Calculated properties

Formula & System & Method & Remark & Eb (positive if bound) vs. interstitial F 7.0 Å into amorphous InGaZnO4, EF at the valence band maximum of amorphous InGaZnO4 [eV] \\
\hline
V_O with added F near the a-SiO2/a-InGaZnO4 interface (model 2) & 1.2 Å deep in a-InGaZnO4, measured from interface 1 & DFT (r2SCAN) & one site in one model; the defect moves or rebonds away from this site; a nearby site is lower; a lower state of another sort isn't counted; a lower structure may be missing; not checked against measurements & 2.32 \\